| formula | symmetry | case | method | remark | result |
|---|---|---|---|---|---|
| MgAl3 | Fmmm | - | HSE06 | - | calculated band gap 0.00 eV |
| Ba₂Mn₂O₈Sr | R3̄m, no. 166 | -0.75% biaxial strain in the (0001) plane | r²SCAN | without LO-TO splitting | highest zone-center phonon frequency 874 cm-1 |